DFT results

cubic Ba3 O12 Ta4 (Im-3m) by r2SCAN => magnetic moment per atom 0.00 Bohr magnetons per atom
monoclinic AlNbO4 (C2/m) by r2SCAN => magnetic moment per atom 0.00 Bohr magnetons per atom
Y3Cu4Si4 (Immm) by r2SCAN => magnetic moment per atom 0.00 Bohr magnetons per atom
rhombohedral C3 Hf4 N1 (R-3m) by r2SCAN => magnetic moment per atom 0.00 Bohr magnetons per atom
Y3SbO7 (Cmcm) by r2SCAN => magnetic moment per atom 0.00 Bohr magnetons per atom
hexagonal Al1 Lu1 Ni1 (P-62m) by r2SCAN => magnetic moment per atom 0.00 Bohr magnetons per atom
tetragonal Ca1 Ir2 Zr2 (I4/mmm) by r2SCAN => magnetic moment per atom 0.00 Bohr magnetons per atom
dolomite-type BaTi(BO3)2 (R-3) by r2SCAN => magnetic moment per atom 0.00 Bohr magnetons per atom
trigonal O1 Sc6 Sn2 (P-3m1) by r2SCAN (remark: the magnetic order is undecided) => magnetic moment per atom 0.54 Bohr magnetons per atom
Y2Hf2O7 pyrochlore by r2SCAN => magnetic moment per atom 0.00 Bohr magnetons per atom
tetragonal Be1 Sb2 Si1 (I-42d) by r2SCAN+rVV10 => magnetic moment per atom 0.00 Bohr magnetons per atom
tetragonal Ge1 La8 Pb5 (I-4) by r2SCAN => magnetic moment per atom 0.00 Bohr magnetons per atom
cubic Al7 Cu16 Zr6 (Fm-3m) by r2SCAN => magnetic moment per atom 0.00 Bohr magnetons per atom
cubic Al16 Pd7 Sc6 (Fm-3m) by r2SCAN (remark: the magnetic order is undecided) => magnetic moment per atom 0.12 Bohr magnetons per atom
tetragonal Fe5 Ni4 (I4/mmm) by r2SCAN => magnetic moment per atom 1.87 Bohr magnetons per atom
tetragonal Ge2 O7 Y2 (P4_32_12) by r2SCAN => magnetic moment per atom 0.00 Bohr magnetons per atom